Calculated properties

[HSE06+D3(BJ)] triclinic C12H12Cl4AgN2 (P-1, triclinic), on the lattice of C12H12Cl4CuN2 (remark: doubtful: a missing or small moment may come from starting with too little spin, or none): calculated band gap = 0.0 eV
[PET-OMat-S (machine-learned potential)] tetragonal BaAgSi6 (P4/mmm, tetragonal): lowest zone-center optical phonon frequency (negative if imaginary) = 66.12 cm⁻¹
[PET-OMat-S (machine-learned potential)] monoclinic Fe2Pt2MnNi2 (C2/m, monoclinic): E_f = -0.2 eV per atom
[r²SCAN+SOC] orthorhombic La2Sc2HfZrPt4 (C222, orthorhombic): DOS within ~0.2 eV of EF = 0.798 states/eV per atom
[GGA-PBEsol] orthorhombic Y2Pt (Pnma, orthorhombic), -1% biaxial strain in the (100) plane: volume = 24 Å³/atom
[DFT-LDA] tetragonal Co4Ni3Ga (I4/mmm, tetragonal), on the lattice of Pt4Ni3Ga: DOS within ~0.2 eV of EF = 1.711 states/eV per atom, DOS spin polarization near EF = -74.99 %, largest single-site spin moment (m_max) = 1.609 μ_B
[r²SCAN] tetragonal V2FeIr9 (P4/mmm, tetragonal) (remark: not the ground state): bulk modulus K = 331 GPa
[HSE] orthorhombic B3AlNP3 (Amm2, orthorhombic): calculated direct gap Eg,dir = 1.147 eV
[DFT-LDA] tetragonal Sc4IrCo3 (P4/mmm, tetragonal) (remark: doubtful: it includes the strain energy of another functional's geometry): E_f = -0.6 eV per atom
[SevenNet-l3i5+D3(BJ) (machine-learned potential)] ZnIn2GeO6 (R3): E_f = -1.6 eV per atom
[r²SCAN] orthorhombic BaZnInGa2 (Imm2, orthorhombic): Debye temperature (elastic) = 249.6 K
[GGA-PBEsol] trigonal AgPtB (P-3m1, trigonal): volume = 13 Å³/atom
[r²SCAN] rhombohedral ZrIrNiSn (R3m, rhombohedral): volume = 17 Å³/atom
[r²SCAN] orthorhombic CuInSnTe4 (Imma, orthorhombic): crystallographic density Dx = 6.306 g/cm³, average distance from each atom to its closest neighbor = 2.702 Å, a = 8.417 Å, unit-cell parameter b = 8.431 Å, cell length c = 11.98 Å, mean Te-site bond distance (CN = 4) = 2.881 Å
[GW (G₀W₀@r²SCAN)] orthorhombic hafnium dioxide (HfO2) (Pbcn, orthorhombic), +1.5% uniaxial strain along [001], other dimensions held: calculated direct gap Eg,dir = 6.750 eV [experiment: unstrained HfO2 (phase not stated): smallest direct gap = 5.9 eV]
[r²SCAN] tetragonal Mg4GaIn5 (P4/mmm, tetragonal): DOS within ~0.2 eV of EF = 0.351 states/eV per atom